DFT-r2SCAN predicts that a (110)-oriented surface of RuPt5 [P4/mmm] (3.9 Å film) has a γ_surf of 2.21 J/m2.

DFT-PBEsol predicts that the (101) surface of Ti6CBi2 [I4/mmm] (19.4 Å film) has a γ_surf of 1.29 J/m2.